Computed values

[r²SCAN] Zn2CoSi [P4/nmm]: average volume per atom = 13.8 A^3/atom
[r²SCAN] InScCs2F6 [Fm-3m]: net spin moment = 0.00 Bohr magnetons per atom